Computed values

Compound  System  Theory  Remark  Net spin moment (charge state +3) [μB]  Largest Hirshfeld spin of one atom, on Si (charge state +3) [μB]
an O vacancy with added 2 H near the interface of SiO2 on the polar faces of 4H-SiC  5.0 Å into the amorphous SiO2 from interface 1, the Si face, (0001), of 4H-SiC against SiO2  DFT-HSE06  one site in one model; the passivant doesn't stay bonded at the defect  1  0.65